Calculated properties

1. Ti6GaAs [P-6m2], +1% biaxial strain in the (0001) plane: DFT (PBEsol) electronic DOS in a window of about ±0.2 eV centered on the Fermi energy 0.900 states/eV per atom, E(ε) − E(0) 1.697 meV/atom, average in-plane normal stress (+ tensile, − compressive) 2.462 GPa
2. In2B3N3As2 [R3m], at 3 GPa: rVV10 (remark: doubtful) electronic DOS in a window of about ±0.2 eV centered on the Fermi energy 0.173 states/eV per atom
3. Si2CGe [R3m, no. 160], under biaxial strain of +4.5% in the (0001) plane, other dimensions fixed: RPBE electronic DOS in a window of about ±0.2 eV centered on the Fermi energy 0.062 states/eV per atom
4. TaNb3C2N2 [I4/mmm, no. 139], biaxially strained by -1.5% in the (001) plane: SCAN electronic DOS in a window of about ±0.2 eV centered on the Fermi energy 0.384 states/eV per atom
5. MoReTe4 [P-6m2, no. 187]: PBE+D3(BJ) electronic DOS in a window of about ±0.2 eV centered on the Fermi energy 0.576 states/eV per atom, spin polarization near the Fermi level 22.08 %, largest atomic spin magnetic moment 0.456 μB
6. SiGe [I-4m2]: DFT-LDA electronic DOS in a window of about ±0.2 eV centered on the Fermi energy 0.358 states/eV per atom, Fermi velocity averaged over the Fermi surface 13.40 10⁵ m/s
7. WMoSi4 [C2/m, no. 12], biaxially strained by +2% in the (001) plane: PW91 electronic DOS in a window of about ±0.2 eV centered on the Fermi energy 0.104 states/eV per atom
8. HfVPtTe6 [P3m1, no. 156], biaxially strained by -0.75% in the (0001) plane: PBE+D3(BJ) electronic DOS in a window of about ±0.2 eV centered on the Fermi energy 0.504 states/eV per atom, spin polarization near the Fermi level 51.19 %, largest atomic spin magnetic moment 1.624 μB, E(ε) − E(0) 1.030 meV/atom, average in-plane normal stress (+ tensile, − compressive) -0.815 GPa
9. CuCdZn2O4 [Amm2]: DFT (PBE) electronic DOS in a window of about ±0.2 eV centered on the Fermi energy 0.454 states/eV per atom, spin polarization near the Fermi level -63.15 %, largest atomic spin magnetic moment 0.512 μB
10. Ti2NbCN2 [P3m1, no. 156]: SCAN electronic DOS in a window of about ±0.2 eV centered on the Fermi energy 0.379 states/eV per atom
11. Ti3ZrSi4 [Pmmm, no. 47]: DFT (PBE) electronic DOS in a window of about ±0.2 eV centered on the Fermi energy 0.589 states/eV per atom
12. rocksalt InN: TPSS electronic DOS in a window of about ±0.2 eV centered on the Fermi energy 0.012 states/eV per atom